Relaxed structures from a DFT study of Na at the coincidence interface of Cu(111) with β-Si3N4(0001)

They can include metastable forms and reference structures, such as a clean host or a free molecule. Learned potentials proposed many of the starting structures, and made any amorphous part.

A periodic cell (Cu59N32NaSi24), relaxed in r2SCAN with the first 23 atoms held:
116
Lattice="7.5849 0 0 -3.7924 6.5687 0 0 0 25.8632" pbc="T T T"
N 2.398 0.211 22.353
N 6.218 1.977 22.353
Si 0.215 2.674 22.405
N 0.006 4.386 22.438
N 2.779 4.402 22.353
Si -1.581 5.061 22.405
Si 1.384 5.423 22.405
Si 2.376 1.151 23.797
Si 5.415 1.488 23.797
N 1.024 2.183 23.835
N 3.799 2.197 23.798
Si 3.604 3.951 23.797
N -2.411 4.607 23.835
N 1.406 6.37 23.835
Cu 0.073 2.855 25.473
Cu -1.353 5.094 25.473
Cu 1.299 5.21 25.473
Cu 3.699 0.677 25.832
Cu 5.165 2.87 25.832
Cu 2.532 3.043 25.832
Cu 1.276 0.68 25.851
Cu 6.373 0.77 25.851
Cu 3.747 5.14 25.851
Cu 0.023 4.375 1.664
Cu 1.286 2.197 1.94
Cu -2.493 4.372 1.937
Cu 1.276 6.551 1.934
Cu -1.197 2.204 1.953
Cu 3.816 2.185 1.975
Cu 2.515 4.4 1.96
Cu -1.248 6.515 1.956
Cu -3.772 6.565 1.997
Cu 2.557 1.438 4
Cu 5.102 1.444 3.994
Cu 0.041 1.452 4.005
Cu -1.214 3.647 3.953
Cu 1.281 3.642 3.961
Cu 3.822 3.643 4
Cu -2.494 5.818 4.009
Cu 0.037 5.804 3.955
Cu 2.554 5.826 4.005
Cu 3.841 0.7 6.035
Cu 6.379 0.702 6.046
Cu 0.048 2.894 6.034
Cu 5.107 2.899 6.035
Cu -1.211 5.08 6.023
Cu 1.313 5.083 6.034
Cu 1.304 0.704 6.06
Cu 2.564 2.901 6.051
Cu 3.835 5.093 6.059
Cu 0.075 4.334 8.046
Cu -1.215 2.131 8.095
Cu 1.31 2.145 8.108
Cu 3.843 2.159 8.092
Cu -2.474 4.366 8.068
Cu 2.593 4.361 8.128
Cu -1.221 6.529 8.083
Cu 1.344 6.55 8.075
Cu -3.732 6.535 8.16
Cu -1.163 3.628 10.018
Cu 0.098 5.752 10.014
Cu 2.583 1.393 10.14
Cu 1.353 3.585 10.135
Cu 5.06 1.434 10.203
Cu 0.023 1.46 10.229
Cu 3.895 3.628 10.151
Cu 2.573 5.802 10.23
Cu -2.421 5.791 10.256
Cu 3.794 0.213 12.114
Cu 5.456 3.145 12.116
Cu 6.208 0.609 12.24
Cu 1.137 0.85 12.226
Cu 3.957 5.123 12.242
Na 2.944 2.635 12.636
N 0.013 4.343 13.527
N 2.42 0.167 13.63
Si 0.191 2.579 13.611
Si -1.623 5.006 13.645
N 6.146 2.031 13.651
N 2.786 4.574 13.719
Si 1.359 5.479 13.667
N 3.728 2.245 14.98
Si 2.392 1.136 15.089
Si 5.319 1.556 15.086
N 0.986 2.147 15.11
Si 3.568 3.987 15.108
N -2.401 4.594 15.149
N 1.306 6.411 15.152
N 0.002 4.384 16.543
N 2.384 0.225 16.564
N 6.168 1.985 16.551
Si 0.177 2.667 16.555
N 2.779 4.439 16.58
Si -1.578 5.07 16.581
Si 1.366 5.439 16.579
Si 2.396 1.174 18.01
Si 5.362 1.526 18.012
N 0.987 2.177 18.01
N 3.776 2.211 17.991
Si 3.587 3.928 18.018
N -2.413 4.622 18.029
N 1.389 6.375 18.034
N 2.383 0.229 19.462
N 6.198 1.974 19.462
Si 0.195 2.676 19.473
N 0 4.391 19.478
N 2.784 4.412 19.47
Si -1.584 5.075 19.48
Si 1.38 5.425 19.482
Si 2.404 1.173 20.912
Si 5.377 1.511 20.914
N 1.005 2.187 20.922
N 3.793 2.2 20.931
Si 3.601 3.916 20.913
N -2.406 4.618 20.93
N 1.404 6.362 20.932

A periodic cell (Cu59N32NaSi24), relaxed in r2SCAN with the first 23 atoms held:
116
Lattice="7.5849 0 0 -3.7924 6.5687 0 0 0 25.8632" pbc="T T T"
N 2.398 0.211 22.353
N 6.218 1.977 22.353
Si 0.215 2.674 22.405
N 0.006 4.386 22.438
N 2.779 4.402 22.353
Si -1.581 5.061 22.405
Si 1.384 5.423 22.405
Si 2.376 1.151 23.797
Si 5.415 1.488 23.797
N 1.024 2.183 23.835
N 3.799 2.197 23.798
Si 3.604 3.951 23.797
N -2.411 4.607 23.835
N 1.406 6.37 23.835
Cu 0.073 2.855 25.473
Cu -1.353 5.094 25.473
Cu 1.299 5.21 25.473
Cu 3.699 0.677 25.832
Cu 5.165 2.87 25.832
Cu 2.532 3.043 25.832
Cu 1.276 0.68 25.851
Cu 6.373 0.77 25.851
Cu 3.747 5.14 25.851
Cu -0.019 4.412 1.665
Cu 5.027 0.024 1.947
Cu 1.238 2.238 1.938
Cu -2.532 4.406 1.946
Cu -0.017 0.031 2.002
Cu -1.24 2.241 1.966
Cu 3.772 2.225 1.977
Cu 2.466 4.441 1.954
Cu -1.286 6.559 1.969
Cu -0.039 1.527 4.015
Cu 2.477 1.516 4.006
Cu 5.02 1.519 4
Cu -1.29 3.72 3.978
Cu 1.198 3.717 3.971
Cu 3.741 3.715 4.005
Cu -2.569 5.89 4.019
Cu -0.041 5.877 3.982
Cu 2.472 5.898 4.013
Cu 3.727 0.809 6.045
Cu 4.992 3.003 6.05
Cu 1.185 0.822 6.057
Cu 6.253 0.814 6.054
Cu -0.064 3.006 6.077
Cu 2.448 3.006 6.068
Cu -1.329 5.189 6.057
Cu 1.193 5.181 6.07
Cu 3.712 5.197 6.055
Cu 2.402 0.133 8.078
Cu 4.984 0.104 8.09
Cu 7.492 0.111 8.112
Cu 3.698 2.291 8.114
Cu 6.233 2.278 8.126
Cu -0.084 4.477 8.135
Cu 4.935 4.5 8.073
Cu 1.172 2.314 8.179
Cu 2.426 4.471 8.179
Cu -1.459 3.789 10.049
Cu -0.155 6.041 10.015
Cu -0.115 1.571 10.216
Cu 2.451 1.616 10.213
Cu 4.949 1.561 10.22
Cu 3.704 3.736 10.199
Cu -2.622 5.97 10.185
Cu 2.451 5.968 10.167
Na 0.916 3.948 11.129
Cu 3.818 0.548 12.216
Cu 6.258 0.597 12.239
Cu 1.224 0.925 12.225
Cu 5.289 3.021 12.211
Cu 3.982 5.13 12.226
Cu 2.808 2.819 12.426
N 0.072 4.34 13.463
N 2.458 0.112 13.65
Si 0.315 2.593 13.642
Si -1.584 4.965 13.611
Si 1.417 5.476 13.637
N 6.269 2.011 13.664
N 2.775 4.401 13.664
N 3.812 2.174 14.979
Si 2.447 1.103 15.076
Si 5.415 1.513 15.079
N 1.061 2.138 15.143
Si 3.617 3.901 15.087
N -2.37 4.56 15.126
N 1.424 6.362 15.133
N 0.037 4.36 16.521
N 2.427 0.197 16.56
N 6.222 1.954 16.556
Si 0.225 2.644 16.567
N 2.822 4.384 16.555
Si -1.548 5.045 16.565
Si 1.418 5.396 16.566
Si 2.429 1.149 18.007
Si 5.398 1.496 18.006
N 1.025 2.16 18.022
N 3.813 2.181 17.988
Si 3.62 3.897 18.01
N -2.384 4.6 18.018
N 1.43 6.343 18.016
N 2.404 0.212 19.464
N 6.22 1.954 19.46
Si 0.216 2.66 19.474
N 0.019 4.375 19.471
N 2.806 4.392 19.458
Si -1.565 5.059 19.477
Si 1.403 5.406 19.474
Si 2.414 1.165 20.911
Si 5.388 1.502 20.91
N 1.016 2.18 20.928
N 3.804 2.192 20.93
Si 3.609 3.908 20.914
N -2.396 4.611 20.926
N 1.416 6.351 20.923

A periodic cell (Cu60N32NaSi24), relaxed in r2SCAN with the first 23 atoms held:
117
Lattice="7.5849 0 0 -3.7924 6.5687 0 0 0 25.8632" pbc="T T T"
N 2.398 0.211 22.353
N 6.218 1.977 22.353
Si 0.215 2.674 22.405
N 0.006 4.386 22.438
N 2.779 4.402 22.353
Si -1.581 5.061 22.405
Si 1.384 5.423 22.405
Si 2.376 1.151 23.797
Si 5.415 1.488 23.797
N 1.024 2.183 23.835
N 3.799 2.197 23.798
Si 3.604 3.951 23.797
N -2.411 4.607 23.835
N 1.406 6.37 23.835
Cu 0.073 2.855 25.473
Cu -1.353 5.094 25.473
Cu 1.299 5.21 25.473
Cu 3.699 0.677 25.832
Cu 5.165 2.87 25.832
Cu 2.532 3.043 25.832
Cu 1.276 0.68 25.851
Cu 6.373 0.77 25.851
Cu 3.747 5.14 25.851
Cu 0.006 4.386 1.649
Cu -1.212 2.217 1.938
Cu 1.266 2.211 1.916
Cu -2.508 4.382 1.916
Cu 2.492 4.417 1.936
Cu -1.264 6.525 1.936
Cu 1.259 6.565 1.918
Cu 0.005 0.007 1.977
Cu 3.798 2.197 1.955
Cu -1.247 3.674 3.924
Cu 1.245 3.667 3.921
Cu 0.004 5.827 3.925
Cu 0.008 1.478 3.964
Cu 2.525 1.462 3.96
Cu 5.067 1.469 3.961
Cu 3.79 3.666 3.959
Cu -2.523 5.84 3.964
Cu 2.519 5.85 3.964
Cu 1.25 0.735 5.983
Cu 3.793 0.738 5.992
Cu 6.332 0.734 5.986
Cu -0.002 2.936 5.982
Cu 2.524 2.931 5.991
Cu 5.056 2.933 5.993
Cu -1.262 5.119 5.981
Cu 1.26 5.116 5.981
Cu 3.792 5.135 5.983
Cu 2.475 0.035 8.008
Cu 5.095 0.025 7.999
Cu 1.249 2.159 7.997
Cu 6.32 2.152 8.011
Cu -0.007 4.393 7.999
Cu 2.566 4.421 8.009
Cu 5.02 4.423 7.997
Cu -0.005 0.013 8.101
Cu 3.787 2.201 8.075
Cu -1.385 3.596 9.87
Cu 1.372 3.6 9.866
Cu -0.011 5.987 9.866
Cu -0.021 1.501 10.195
Cu 2.518 1.492 10.18
Cu 5.033 1.464 10.185
Cu 3.802 3.656 10.182
Cu 2.505 5.826 10.195
Cu -2.509 5.855 10.192
Na -0.001 4.398 11.644
Cu 3.761 0.623 12.219
Cu 6.215 0.583 12.241
Cu 1.175 0.908 12.241
Cu 2.431 3.015 12.22
Cu 5.179 2.972 12.22
Cu 3.978 5.112 12.242
N 2.402 0.164 13.673
N 6.253 2.015 13.675
Si 0.289 2.636 13.722
N 0.003 4.391 13.747
N 2.727 4.419 13.676
Si -1.661 5.019 13.722
Si 1.381 5.514 13.723
N 3.796 2.198 15.013
Si 2.431 1.135 15.108
Si 5.399 1.551 15.109
Si 3.556 3.91 15.11
N 1.046 2.162 15.195
N -2.447 4.599 15.196
N 1.412 6.405 15.196
N 2.413 0.215 16.584
N 6.206 1.993 16.585
Si 0.209 2.676 16.612
N 0.004 4.388 16.591
N 2.77 4.388 16.585
Si -1.581 5.067 16.611
Si 1.385 5.421 16.612
Si 2.417 1.163 18.028
Si 5.383 1.52 18.029
N 3.797 2.198 18.01
Si 3.591 3.91 18.028
N 1.014 2.173 18.051
N -2.418 4.621 18.051
N 1.418 6.369 18.052
N 2.397 0.22 19.477
N 6.21 1.974 19.478
Si 0.207 2.674 19.496
N 0.005 4.387 19.496
N 2.785 4.399 19.478
Si -1.579 5.069 19.495
Si 1.388 5.418 19.496
Si 2.411 1.171 20.919
Si 5.38 1.509 20.919
N 1.014 2.184 20.937
N 3.798 2.197 20.939
Si 3.603 3.911 20.919
N -2.406 4.614 20.937
N 1.409 6.361 20.938

A periodic cell (Cu59N32NaSi24), relaxed in r2SCAN with the first 23 atoms held:
116
Lattice="7.5849 0 0 -3.7924 6.5687 0 0 0 25.8632" pbc="T T T"
N 2.398 0.211 22.353
N 6.218 1.977 22.353
Si 0.215 2.674 22.405
N 0.006 4.386 22.438
N 2.779 4.402 22.353
Si -1.581 5.061 22.405
Si 1.384 5.423 22.405
Si 2.376 1.151 23.797
Si 5.415 1.488 23.797
N 1.024 2.183 23.835
N 3.799 2.197 23.798
Si 3.604 3.951 23.797
N -2.411 4.607 23.835
N 1.406 6.37 23.835
Cu 0.073 2.855 25.473
Cu -1.353 5.094 25.473
Cu 1.299 5.21 25.473
Cu 3.699 0.677 25.832
Cu 5.165 2.87 25.832
Cu 2.532 3.043 25.832
Cu 1.276 0.68 25.851
Cu 6.373 0.77 25.851
Cu 3.747 5.14 25.851
Cu 0.04 4.364 1.666
Cu 1.301 2.187 1.947
Cu -2.477 4.363 1.938
Cu 1.291 6.539 1.937
Cu -1.18 2.197 1.957
Cu 3.833 2.173 1.976
Cu 2.533 4.389 1.97
Cu -1.233 6.502 1.954
Cu -3.758 6.556 2.002
Cu 0.069 1.435 4.019
Cu 2.587 1.413 3.993
Cu 5.133 1.424 3.994
Cu -1.183 3.632 3.967
Cu 1.309 3.622 3.975
Cu 3.857 3.625 3.999
Cu -2.461 5.798 4.014
Cu 0.066 5.779 3.961
Cu 2.581 5.808 4.019
Cu 3.885 0.667 6.029
Cu 2.614 2.864 6.021
Cu 5.155 2.877 6.041
Cu 1.353 0.675 6.06
Cu 6.413 0.681 6.067
Cu 0.086 2.876 6.065
Cu -1.171 5.058 6.064
Cu 1.343 5.051 6.059
Cu 3.883 5.064 6.06
Cu -1.162 2.121 8.133
Cu 1.386 2.121 8.083
Cu 3.91 2.115 8.068
Cu -2.421 4.324 8.118
Cu 0.095 4.313 8.137
Cu 2.644 4.288 8.082
Cu -3.672 6.507 8.121
Cu -1.147 6.512 8.133
Cu 1.377 6.498 8.092
Cu 3.931 3.528 10.147
Cu 1.36 3.57 10.127
Cu 2.679 5.699 10.1
Cu 5.178 1.327 10.174
Cu 0.148 1.414 10.156
Cu 2.693 1.429 10.172
Cu -1.163 3.579 10.187
Cu 0.16 5.745 10.178
Cu -2.362 5.808 10.225
Cu 4.183 4.855 12.143
Cu 3.909 0.498 12.24
Cu 1.452 0.982 12.195
Cu 5.157 2.71 12.201
Cu 2.486 3.091 12.228
Na 6.638 0.384 12.425
Si 0.235 2.639 13.643
N -0.067 4.347 13.553
N 2.704 4.565 13.603
Si -1.664 5.045 13.629
N 2.479 0.182 13.671
N 6.206 2.085 13.715
Si 1.204 5.464 13.695
N 3.758 2.271 14.987
Si 2.417 1.185 15.088
Si 5.354 1.582 15.09
N 1.013 2.192 15.136
Si 3.531 3.995 15.052
N -2.468 4.669 15.127
N 1.335 6.419 15.149
N -0.026 4.407 16.531
N 2.754 4.437 16.549
N 2.391 0.254 16.56
N 6.177 1.991 16.57
Si 0.175 2.689 16.567
Si -1.608 5.104 16.56
Si 1.352 5.448 16.581
Si 2.394 1.19 18.01
Si 5.359 1.534 18.018
N 0.989 2.199 18.019
N 3.776 2.223 17.994
Si 3.575 3.938 17.995
N -2.432 4.647 18.014
N 1.384 6.381 18.036
N 2.378 0.238 19.459
N 6.195 1.979 19.468
Si 0.191 2.685 19.478
N -0.011 4.398 19.476
N 2.778 4.416 19.461
Si -1.595 5.084 19.47
Si 1.374 5.428 19.482
Si 2.402 1.175 20.912
Si 5.373 1.513 20.916
N 1.004 2.192 20.925
N 3.79 2.203 20.933
Si 3.597 3.92 20.905
N -2.41 4.625 20.925
N 1.401 6.364 20.934

A periodic cell (Cu59N32NaSi24), relaxed in r2SCAN with the first 23 atoms held:
116
Lattice="7.5849 0 0 -3.7924 6.5687 0 0 0 25.8632" pbc="T T T"
N 2.398 0.211 22.353
N 6.218 1.977 22.353
Si 0.215 2.674 22.405
N 0.006 4.386 22.438
N 2.779 4.402 22.353
Si -1.581 5.061 22.405
Si 1.384 5.423 22.405
Si 2.376 1.151 23.797
Si 5.415 1.488 23.797
N 1.024 2.183 23.835
N 3.799 2.197 23.798
Si 3.604 3.951 23.797
N -2.411 4.607 23.835
N 1.406 6.37 23.835
Cu 0.073 2.855 25.473
Cu -1.353 5.094 25.473
Cu 1.299 5.21 25.473
Cu 3.699 0.677 25.832
Cu 5.165 2.87 25.832
Cu 2.532 3.043 25.832
Cu 1.276 0.68 25.851
Cu 6.373 0.77 25.851
Cu 3.747 5.14 25.851
Cu -0.013 4.364 1.665
Cu 1.243 2.192 1.937
Cu 5.054 4.358 1.948
Cu 1.241 6.542 1.941
Cu -1.24 2.192 1.97
Cu 3.778 2.175 1.977
Cu 2.476 4.395 1.961
Cu -1.282 6.5 1.952
Cu 3.78 6.557 2.003
Cu -0.033 1.437 4.019
Cu 2.483 1.416 3.985
Cu 5.029 1.425 4.007
Cu -1.286 3.63 3.981
Cu 1.206 3.628 3.967
Cu 3.752 3.625 4.005
Cu -2.559 5.795 4.018
Cu -0.033 5.781 3.968
Cu 2.484 5.809 4.019
Cu 1.202 0.677 6.045
Cu 3.731 0.675 6.029
Cu 2.464 2.863 6.027
Cu 6.267 0.681 6.07
Cu -0.059 2.879 6.067
Cu 5.008 2.878 6.059
Cu -1.314 5.054 6.07
Cu 1.206 5.057 6.064
Cu 3.737 5.059 6.067
Cu 1.189 2.099 8.088
Cu 3.721 2.124 8.094
Cu 6.246 2.11 8.142
Cu -0.06 4.322 8.131
Cu 2.463 4.28 8.106
Cu 4.971 4.332 8.133
Cu -1.364 6.527 8.104
Cu 1.174 6.524 8.095
Cu 3.71 6.496 8.129
Cu 1.11 3.445 10.132
Cu -1.332 3.59 10.149
Cu -0.203 5.786 10.108
Cu -0.087 1.37 10.215
Cu 2.475 1.429 10.2
Cu 4.964 1.428 10.216
Cu 3.779 3.537 10.206
Cu -2.593 5.787 10.236
Na 2.288 5.643 10.448
Cu 3.813 0.631 12.224
Cu 2.441 3 12.236
Cu 6.288 0.733 12.341
Cu 1.187 0.884 12.251
Cu 5.137 3.005 12.263
Cu 4.003 5.156 12.342
N 0.044 4.439 13.493
Si 0.301 2.71 13.633
Si -1.587 5.048 13.637
Si 1.408 5.544 13.616
N 2.458 0.196 13.653
N 6.247 2.159 13.709
N 2.726 4.407 13.659
N 3.811 2.226 15.01
Si 2.436 1.176 15.082
Si 5.41 1.575 15.1
N 1.047 2.207 15.131
Si 3.594 3.94 15.084
N -2.405 4.638 15.128
N 1.439 6.419 15.129
N 0.021 4.415 16.522
N 2.413 0.25 16.556
N 6.22 2.002 16.576
Si 0.218 2.698 16.567
N 2.803 4.42 16.556
Si -1.565 5.099 16.566
Si 1.409 5.444 16.559
Si 2.423 1.187 18.01
Si 5.393 1.53 18.016
N 1.021 2.202 18.022
N 3.809 2.216 17.999
Si 3.61 3.931 18.006
N -2.396 4.639 18.016
N 1.424 6.377 18.02
N 2.398 0.236 19.46
N 6.218 1.976 19.47
Si 0.213 2.684 19.477
N 0.012 4.398 19.473
N 2.8 4.415 19.46
Si -1.572 5.083 19.475
Si 1.396 5.428 19.472
Si 2.413 1.176 20.913
Si 5.384 1.511 20.912
N 1.015 2.192 20.928
N 3.801 2.203 20.933
Si 3.607 3.92 20.909
N -2.399 4.623 20.924
N 1.411 6.362 20.928

A periodic cell (Cu59N32NaSi24), relaxed in r2SCAN with the first 23 atoms held:
116
Lattice="7.5849 0 0 -3.7924 6.5687 0 0 0 25.8632" pbc="T T T"
N 2.398 0.211 22.353
N 6.218 1.977 22.353
Si 0.215 2.674 22.405
N 0.006 4.386 22.438
N 2.779 4.402 22.353
Si -1.581 5.061 22.405
Si 1.384 5.423 22.405
Si 2.376 1.151 23.797
Si 5.415 1.488 23.797
N 1.024 2.183 23.835
N 3.799 2.197 23.798
Si 3.604 3.951 23.797
N -2.411 4.607 23.835
N 1.406 6.37 23.835
Cu 0.073 2.855 25.473
Cu -1.353 5.094 25.473
Cu 1.299 5.21 25.473
Cu 3.699 0.677 25.832
Cu 5.165 2.87 25.832
Cu 2.532 3.043 25.832
Cu 1.276 0.68 25.851
Cu 6.373 0.77 25.851
Cu 3.747 5.14 25.851
Cu 0.006 4.376 1.664
Cu 1.265 2.2 1.942
Cu -2.513 4.373 1.939
Cu 1.261 6.553 1.942
Cu -1.217 2.202 1.959
Cu 3.797 2.185 1.978
Cu 2.496 4.404 1.964
Cu -1.264 6.516 1.958
Cu -3.788 6.566 2.005
Cu 2.523 1.439 4.002
Cu 5.069 1.443 4.002
Cu 0.004 1.455 4.02
Cu 1.247 3.648 3.971
Cu 3.79 3.648 4.002
Cu -1.246 3.652 3.95
Cu -2.526 5.819 4.017
Cu 0.007 5.803 3.967
Cu 2.52 5.828 4.028
Cu 3.797 0.696 6.037
Cu -0.014 2.916 6.039
Cu 2.518 2.909 6.04
Cu 5.07 2.911 6.025
Cu -1.261 5.074 6.035
Cu 1.254 0.706 6.058
Cu 6.322 0.707 6.085
Cu 1.26 5.088 6.082
Cu 3.787 5.095 6.082
Cu 3.814 2.179 8.037
Cu 1.222 2.179 8.053
Cu 6.308 2.158 8.134
Cu -0.014 4.351 8.127
Cu 5.042 4.354 8.113
Cu -1.279 6.504 8.066
Cu 1.254 6.553 8.145
Cu 2.529 4.346 8.165
Cu 3.794 6.551 8.173
Na 2.52 1.43 10.185
Cu 5.068 1.426 10.215
Cu -0.067 1.456 10.243
Cu -1.279 3.634 10.159
Cu 1.21 3.645 10.177
Cu 3.811 3.634 10.224
Cu -2.546 5.76 10.228
Cu 0.024 5.758 10.183
Cu 2.504 5.787 10.258
Cu 5.114 2.945 12.245
Cu 3.83 0.632 12.328
Cu 6.242 0.598 12.255
Cu 1.139 0.857 12.298
Cu 2.37 3.029 12.299
Cu 3.945 5.106 12.264
N -0.006 4.408 13.512
Si 0.278 2.685 13.624
Si -1.644 5.021 13.617
Si 1.355 5.504 13.643
N 2.421 0.171 13.657
N 6.249 2.043 13.653
N 2.71 4.435 13.684
N 3.795 2.213 14.989
Si 2.416 1.163 15.081
Si 5.397 1.549 15.082
N 1.029 2.196 15.128
Si 3.575 3.933 15.09
N -2.42 4.611 15.129
N 1.392 6.401 15.139
N 0.005 4.399 16.53
N 2.395 0.237 16.554
N 6.204 1.986 16.559
Si 0.203 2.684 16.565
N 2.787 4.409 16.564
Si -1.58 5.084 16.561
Si 1.39 5.43 16.569
Si 2.411 1.176 18.007
Si 5.382 1.522 18.009
N 1.008 2.19 18.018
N 3.797 2.207 17.992
Si 3.599 3.922 18.01
N -2.406 4.629 18.017
N 1.413 6.369 18.023
N 2.391 0.23 19.459
N 6.209 1.972 19.463
Si 0.205 2.678 19.476
N 0.006 4.392 19.474
N 2.793 4.408 19.463
Si -1.578 5.076 19.473
Si 1.39 5.423 19.476
Si 2.409 1.172 20.911
Si 5.382 1.51 20.911
N 1.01 2.188 20.926
N 3.798 2.2 20.932
Si 3.604 3.916 20.911
N -2.402 4.62 20.925
N 1.409 6.36 20.929

A slab (Cu60N32NaSi24), relaxed in r2SCAN with the first 23 atoms held:
117
Lattice="7.5849 0 0 -3.7924 6.5687 0 0 0 37.65" pbc="T T F"
N 2.398 0.211 15.464
N 6.218 1.977 15.464
Si 0.215 2.674 15.516
N 0.006 4.386 15.549
N 2.779 4.402 15.464
Si -1.581 5.061 15.516
Si 1.384 5.423 15.516
Si 2.376 1.151 16.909
Si 5.415 1.488 16.909
N 1.024 2.183 16.947
N 3.798 2.197 16.91
Si 3.604 3.951 16.909
N -2.411 4.607 16.947
N 1.406 6.37 16.947
Cu 0.073 2.856 18.585
Cu -1.353 5.094 18.585
Cu 1.298 5.21 18.585
Cu 3.698 0.677 18.944
Cu 5.165 2.87 18.944
Cu 2.532 3.043 18.944
Cu 1.276 0.68 18.962
Cu 6.373 0.77 18.962
Cu 3.747 5.14 18.962
Na 3.724 2.175 5.674
N 0.032 4.358 6.487
N 2.459 0.248 6.718
N 6.097 1.998 6.685
Si 0.088 2.526 6.688
N 2.869 4.333 6.699
Si 1.486 5.125 6.978
Si -1.35 5.225 7.007
Si 5.391 1.485 8.128
N 3.79 2.177 8.142
Si 2.373 1.166 8.157
N 0.975 2.185 8.18
Si 3.64 3.907 8.157
N -2.34 4.583 8.226
N 1.4 6.305 8.201
N 6.194 1.925 9.634
Si 0.179 2.645 9.647
N 0.019 4.38 9.619
N 2.839 4.407 9.646
N 2.368 0.232 9.655
Si -1.564 5.082 9.712
Si 1.421 5.396 9.7
Si 2.403 1.171 11.112
Si 5.38 1.505 11.105
N 1.002 2.187 11.105
N 3.796 2.189 11.101
Si 3.607 3.9 11.117
N -2.394 4.601 11.134
N 1.412 6.351 11.125
N 2.384 0.224 12.564
N 6.21 1.959 12.557
Si 0.203 2.669 12.576
N 0.008 4.386 12.572
N 2.798 4.4 12.563
Si -1.575 5.071 12.596
Si 1.393 5.412 12.591
Si 2.408 1.169 14.024
Si 5.385 1.508 14.022
N 1.009 2.186 14.026
N 3.799 2.195 14.032
Si 3.602 3.911 14.026
N -2.402 4.613 14.034
N 1.411 6.356 14.031
Cu 0.005 4.387 20.652
Cu -1.215 2.215 20.941
Cu 1.266 2.21 20.925
Cu -2.511 4.383 20.926
Cu 2.494 4.416 20.941
Cu -1.266 6.528 20.941
Cu 1.258 6.567 20.927
Cu 0.004 0.008 20.981
Cu 3.797 2.197 20.958
Cu 0.002 1.477 23.006
Cu 2.522 1.46 22.987
Cu 5.067 1.471 22.989
Cu -1.251 3.67 22.96
Cu 1.244 3.669 22.956
Cu 3.783 3.669 22.988
Cu -2.527 5.843 23.007
Cu -0.002 5.832 22.959
Cu 2.52 5.85 23.005
Cu 3.791 0.737 25.037
Cu -0.003 2.937 25.05
Cu 2.516 2.931 25.035
Cu 5.053 2.938 25.036
Cu 1.253 5.121 25.049
Cu 1.254 0.742 25.061
Cu 6.319 0.737 25.062
Cu -1.266 5.117 25.051
Cu 3.79 5.125 25.061
Cu 2.519 0.012 27.103
Cu 5.047 0.011 27.11
Cu 7.575 0.014 27.141
Cu -1.272 2.205 27.1
Cu 1.253 2.207 27.111
Cu 3.782 2.203 27.096
Cu -2.535 4.395 27.112
Cu -0.01 4.392 27.124
Cu 2.517 4.394 27.1
Cu 2.497 1.465 29.137
Cu 5.06 1.467 29.137
Cu 3.777 3.685 29.137
Cu -0.016 1.512 29.184
Cu -1.263 3.674 29.186
Cu 1.234 3.676 29.188
Cu -2.512 5.839 29.184
Cu -0.015 5.836 29.186
Cu 2.483 5.835 29.186
Cu 1.248 0.745 31.134
Cu 6.308 0.742 31.135
Cu 3.779 0.787 31.123
Cu 2.553 2.912 31.123
Cu 5.005 2.912 31.122
Cu 3.781 5.127 31.135
